DFT results

DFT (r2SCAN) run on OsAsTe (P21/c), non-spin-polarized finished: density ρ = 10.82 g/cm^3, energy of cohesion = 4.69 eV per atom; vs measured: OsAsTe (arsenopyrite type, P21/c): density = 10.99 g/cm³ (298 K, X-ray density)
DFT (r2SCAN) run on Cs3AgCoO4 (cesium silver cobalt oxide) (P1) finished: atomic volume = 24 A^3/atom
DFT (r2SCAN) run on U5Si4 (uranium silicide) (C2/m) finished: calculated band-gap energy = 0.0 eV
DFT (r2SCAN) run on MgAl2S4 (I-4) finished: density ρ = 2.21 g/cm^3, decomposition energy (negative if stable) = -24 meV atom⁻¹
DFT (r2SCAN) run on intermetallic Ce4Ni15Al5 (P2/m) (remark: the magnetic order is undecided) finished: magnetization M = 0.0 μB/atom
hybrid DFT (HSE06) run on Mg(IO3)2 (magnesium iodate) (P21) finished: calculated smallest valence-to-conduction band separation at the same k-point = 5.07 eV
HSE06+D3 run on AgTcCl6 (silver technetium chloride) (C2) finished: atomic volume = 22 A^3/atom
DFT (r2SCAN) run on NiCr2S4 (C2/m) finished: density ρ = 4.23 g/cm^3